First-principles data

HSE06 ΔSCF on r²SCAN geometries gives a Ga atom (neighbours O at 1.87, 1.92, 1.98 and 2.13 Å; H at 1.63 Å; nearest metal Ga at 3.11 Å; 1.63 Å from the defect) at interstitial H (charge -1; as H on metal; nearest metals Ga at 1.6 Å, Ga at 2.0 Å, Ga at 2.9 Å, Ga at 3.0 Å and In at 3.1 Å) in amorphous In-Ga mixed oxide with a molar In-to-Ga ratio of 1:2 (remark: not checked against measurements; a learned potential made the glass; usually not the lowest form at this charge; without the cell's charged background, about 0.2 eV higher per unit of positive charge) an E$_B$(Ga 2p) − ⟨E$_B$(Ga 2p, defect-free film)⟩ of -0.45 eV.
r²SCAN ΔSCF gives the $\mathrm{N_{O}}$-$\mathrm{S_{O}}$ associate in monoclinic gallium oxide (charge +1, on the O site with 3 Ga at 1.84 to 1.94 Å, atom: Ga with 5 O at 1.88 to 2.19 Å and 1 S at 2.31 Å, 2.3 Å from the defect) (remark: such values missed their lab check, which had only other elements) a Ga 2p XPS chemical shift vs. the equivalent site in the defect-free crystal of 0.53 eV, a ΔE$_B$(Ga 2p) relative to the perfect-crystal Ga site average of 0.48 eV, an initial-state contribution to the Ga 2p core-level shift relative to the same site in the perfect crystal of 0.74 eV and a final-state relaxation contribution to the Ga 2p BE shift from the perfect-lattice value at the same site of -0.21 eV.
r²SCAN ΔSCF predicts that a Ga atom (with a share of the trapped electrons; neighbours O at 1.84, 1.88 and 1.92 Å; nearest metal Zn at 2.53 Å; 1.54 Å from the defect) at an O vacancy (charge 0; the missing O was bonded to 2 Ga and 2 Zn; nearest metals Ga at 1.5 Å, Zn at 1.5 Å, Ga at 1.9 Å, Zn at 2.9 Å and Ga at 3.5 Å) in amorphous Ga-Zn oxide (Ga:Zn = 1:2) (remark: not checked against measurements; a learned potential made the glass) has an E$_B$(Ga 2p) − ⟨E$_B$(Ga 2p, defect-free film)⟩ of -0.60 eV.
HSE06 ΔSCF on r²SCAN geometries predicts that a Ga atom (neighbours O at 1.82, 1.83, 1.88 and 1.89 Å; nearest metal Zn at 2.85 Å; 3.8 Å from the defect) at interstitial H (charge +1; as a hydroxyl; nearest metals Ga at 2.3 Å, Zn at 2.6 Å, Zn at 2.6 Å, Ga at 3.0 Å and Zn at 3.3 Å) in amorphous Ga-Zn oxide (Ga:Zn = 2:1) (remark: not checked against measurements; a learned potential made the glass; without the cell's charged background, about 0.2 eV higher per unit of positive charge) has an E$_B$(Ga 2p) − ⟨E$_B$(Ga 2p, defect-free film)⟩ of 0.30 eV.
r²SCAN ΔSCF gives a Ga atom (with a share of the trapped electrons; neighbours O at 1.92, 1.94 and 1.97 Å; nearest metal Zn at 2.41 Å; 1.82 Å from the defect) at an O vacancy holding one H (charge -1; as H on metal; the missing O was bonded to 1 In, 1 Ga and 1 Zn; nearest metals Ga at 1.8 Å, Zn at 1.9 Å, Zn at 2.5 Å, In at 2.7 Å and Ga at 3.6 Å) in amorphous multicomponent oxide with In, Ga and Zn cations in a mole ratio of 2:1:2 (remark: not checked against measurements; a learned potential made the glass; it may ionize in a larger cell; metals trap two of the electrons, and in HSE06 such forms are almost never as stable as charge +1; without the cell's charged background, about 0.2 eV higher per unit of positive charge) an E$_B$(Ga 2p) − ⟨E$_B$(Ga 2p, defect-free film)⟩ of -0.70 eV.
r²SCAN ΔSCF predicts that a Ga atom (neighbours O at 1.83, 1.90, 1.91 and 1.94 Å; H at 1.74 Å; nearest metal In at 3.08 Å; 1.74 Å from the defect) at an O vacancy holding one H (charge +1; as H on metal; the missing O was bonded to 2 In and 2 Ga; nearest metals In at 2.1 Å, Ga at 2.2 Å, Ga at 2.4 Å, In at 2.5 Å and Zn at 2.9 Å) in amorphous multicomponent oxide with In, Ga and Zn cations in a mole ratio of 2:3:1 (remark: not checked against measurements; a learned potential made the glass; without the cell's charged background, about 0.2 eV higher per unit of positive charge) has an E$_B$(Ga 2p) − ⟨E$_B$(Ga 2p, defect-free film)⟩ of -0.17 eV.
PBEsol ΔSCF on HSE06 geometries predicts that a Ga atom (bonded to 3 N at 1.98 to 2.10 Å and 1 Ga at 2.67 Å; 1.8 Å from the defect's centre; 1.7 Å into the Al0.25Ga0.75N from the interface at the Ga face (0001) of GaN) at an N vacancy (charge -1; 1.0 Å into the Al0.25Ga0.75N from the interface at the Ga face (0001) of GaN) in a stack of epitaxial Al$_{0.25}$Ga$_{0.75}$N constrained to the in-plane lattice of its GaN(0001) substrate (remark: atoms' shifts narrowly missed their lab check; one small model of the interface; the alloy is an ordered stand-in) has a defect-induced shift in the Ga 2p binding energy of the same atom of -0.79 eV, a Ga 2p initial-state shift referenced to the same atom without the defect of -0.28 eV and a final-state term of ΔE$_B$(Ga 2p) relative to the same atom in the defect-free model of -0.51 eV.